1. trigonal Ti2V in P-3m1, #164: r2SCAN+D4 V/N 16.5 Å³ per atom